Simulation summary

With LDA, we obtain for In3GaSe4 (Pm, monoclinic) (remark: doubtful: it includes the strain energy of another functional's geometry) an enthalpy of mixing ΔH_mix from the R3m end members InSe and GaSe of 10.84 meV per atom.